Relaxed structures from a DFT study of Ni(CO) adsorbed on Al-terminated NiAl(100)

They can include metastable forms and reference structures, such as a clean host or a free molecule. Learned potentials proposed many of the starting structures, and made any amorphous part.

A slab (Al48CNi37O), relaxed in rev-vdW-DF2 with the first 48 atoms held:
87
Lattice="10.3862 0 0 -3.9947 9.5872 0 0 0 25" pbc="T T F"
Al 1.997 0.4 6
Al 5.992 1.198 6
Al -0.399 1.997 6
Al 3.595 2.796 6
Al 7.59 3.595 6
Al 1.198 4.394 6
Al 5.193 5.193 6
Al -1.198 5.992 6
Al 2.796 6.791 6
Al 6.791 7.59 6
Al 0.399 8.389 6
Al 4.394 9.188 6
Ni 0 0 7.44
Ni 3.995 0.799 7.44
Ni 7.989 1.598 7.44
Ni 1.598 2.397 7.44
Ni 5.593 3.196 7.44
Ni -0.799 3.995 7.44
Ni 3.196 4.794 7.44
Ni 7.19 5.593 7.44
Ni 0.799 6.392 7.44
Ni 4.794 7.19 7.44
Ni -1.598 7.989 7.44
Ni 2.397 8.788 7.44
Al 1.997 0.4 8.881
Al 5.992 1.198 8.881
Al -0.399 1.997 8.881
Al 3.595 2.796 8.881
Al 7.59 3.595 8.881
Al 1.198 4.394 8.881
Al 5.193 5.193 8.881
Al -1.198 5.992 8.881
Al 2.796 6.791 8.881
Al 6.791 7.59 8.881
Al 0.399 8.389 8.881
Al 4.394 9.188 8.881
Ni 0 0 10.321
Ni 3.995 0.799 10.321
Ni 7.989 1.598 10.321
Ni 1.598 2.397 10.321
Ni 5.593 3.196 10.321
Ni -0.799 3.995 10.321
Ni 3.196 4.794 10.321
Ni 7.19 5.593 10.321
Ni 0.799 6.392 10.321
Ni 4.794 7.19 10.321
Ni -1.598 7.989 10.321
Ni 2.397 8.788 10.321
Al 2.003 0.394 11.783
Al 5.978 1.19 11.776
Al -0.406 1.999 11.785
Al 3.592 2.777 11.758
Al 7.591 3.613 11.776
Al 1.181 4.384 11.758
Al 5.209 5.203 11.757
Al -1.2 5.976 11.778
Al 2.798 6.81 11.757
Al 6.798 7.589 11.785
Al 0.415 8.396 11.779
Al 4.392 9.194 11.787
Ni 0.007 0.002 13.229
Ni 7.963 1.616 13.22
Ni 1.601 2.403 13.215
Ni 5.555 3.219 13.201
Ni 3.195 4.793 13.162
Ni 0.836 6.365 13.205
Ni 4.787 7.181 13.206
Ni -1.575 7.975 13.23
Ni 3.962 0.782 13.298
Ni -0.802 3.953 13.302
Ni 7.189 5.636 13.3
Ni 2.443 8.806 13.306
Al 5.974 1.238 14.609
Al 3.583 2.826 14.605
Al 7.543 3.601 14.607
Al 1.23 4.392 14.607
Al 5.159 5.194 14.604
Al -1.156 5.989 14.61
Al 2.812 6.761 14.605
Al 0.424 8.349 14.608
Al 2.033 0.408 14.71
Al -0.411 2.025 14.72
Al 6.787 7.561 14.72
Al 4.376 9.181 14.728
Ni 0.021 0.005 15.802
C 0.177 0.038 17.546
O 0.283 0.061 18.698

A slab (Al48CNi37O), relaxed in rev-vdW-DF2 with the first 48 atoms held:
87
Lattice="10.3862 0 0 -3.9947 9.5872 0 0 0 25" pbc="T T F"
Al 1.997 0.4 6
Al 5.992 1.198 6
Al -0.399 1.997 6
Al 3.595 2.796 6
Al 7.59 3.595 6
Al 1.198 4.394 6
Al 5.193 5.193 6
Al -1.198 5.992 6
Al 2.796 6.791 6
Al 6.791 7.59 6
Al 0.399 8.389 6
Al 4.394 9.188 6
Ni 0 0 7.44
Ni 3.995 0.799 7.44
Ni 7.989 1.598 7.44
Ni 1.598 2.397 7.44
Ni 5.593 3.196 7.44
Ni -0.799 3.995 7.44
Ni 3.196 4.794 7.44
Ni 7.19 5.593 7.44
Ni 0.799 6.392 7.44
Ni 4.794 7.19 7.44
Ni -1.598 7.989 7.44
Ni 2.397 8.788 7.44
Al 1.997 0.4 8.881
Al 5.992 1.198 8.881
Al -0.399 1.997 8.881
Al 3.595 2.796 8.881
Al 7.59 3.595 8.881
Al 1.198 4.394 8.881
Al 5.193 5.193 8.881
Al -1.198 5.992 8.881
Al 2.796 6.791 8.881
Al 6.791 7.59 8.881
Al 0.399 8.389 8.881
Al 4.394 9.188 8.881
Ni 0 0 10.321
Ni 3.995 0.799 10.321
Ni 7.989 1.598 10.321
Ni 1.598 2.397 10.321
Ni 5.593 3.196 10.321
Ni -0.799 3.995 10.321
Ni 3.196 4.794 10.321
Ni 7.19 5.593 10.321
Ni 0.799 6.392 10.321
Ni 4.794 7.19 10.321
Ni -1.598 7.989 10.321
Ni 2.397 8.788 10.321
Al 2.002 0.394 11.784
Al 5.977 1.19 11.777
Al -0.406 1.999 11.785
Al 3.592 2.777 11.758
Al 7.591 3.613 11.777
Al 1.182 4.384 11.758
Al 5.209 5.202 11.757
Al -1.2 5.976 11.777
Al 2.798 6.809 11.757
Al 6.797 7.589 11.786
Al 0.415 8.396 11.777
Al 4.391 9.193 11.786
Ni 0.002 0.003 13.23
Ni 7.964 1.615 13.224
Ni 1.602 2.403 13.212
Ni 5.555 3.219 13.204
Ni 3.195 4.793 13.163
Ni 0.835 6.366 13.204
Ni 4.788 7.182 13.207
Ni -1.573 7.973 13.225
Ni 3.958 0.781 13.299
Ni -0.801 3.954 13.3
Ni 7.189 5.638 13.301
Ni 2.439 8.805 13.302
Al 5.972 1.237 14.609
Al 3.581 2.825 14.605
Al 7.544 3.601 14.607
Al 1.23 4.392 14.606
Al 5.159 5.194 14.604
Al -1.156 5.988 14.609
Al 2.811 6.761 14.604
Al 0.422 8.349 14.607
Al 2.027 0.405 14.716
Al -0.407 2.026 14.717
Al 6.791 7.564 14.721
Al 4.37 9.179 14.722
Ni 0.005 0.006 15.804
C 0.045 0.046 17.555
O 0.068 0.068 18.71
